First-principles data

r2SCAN gives Pt3AuZn2 in P4/mmm an absorption of a small sphere in water (400 to 700 nm) of 20 μm²/μm³ and an absorption of a small sphere in water (700 to 1350 nm) of 5.4 μm²/μm³.

r2SCAN predicts that ordered LaSn0.5Ge0.5 in No. 11 has a resistivity times mean free path along worst axis of 93.1 ×10⁻¹⁶ Ω m².

r²SCAN+rVV10 gives C6H2Cl3OTl in No. 15 a nearest neighbours (H–C) of 1.08 Å, a nearest neighbours (C–O) of 1.31 Å, a nearest neighbours (C–C) of 1.38 Å, a nearest neighbours (C–Cl) of 1.73 Å and a nearest neighbours (Tl–O) of 2.58 Å.

r2SCAN predicts that Ta5Tc4Os in No. 123 has a volume of 15.9 Å³/atom.

r2SCAN predicts that K2Ni3S4 in No. 70 has a mean Bader basin volume (K) of 21.2 Å³, a mean Bader basin volume (Ni) of 13.7 Å³ and a mean Bader basin volume (S) of 26.1 Å³.

r²SCAN+rVV10 predicts that Rb3SbH2 in No. 2 has a distance to the next valence band of 0.00 eV.

r²SCAN+rVV10 predicts that Rb2MoSe4 in No. 62 has a volume of 32.6 Å³/atom.

r2SCAN gives Zr10CuSn7 in P-31m a calculated band gap of 0.00 eV.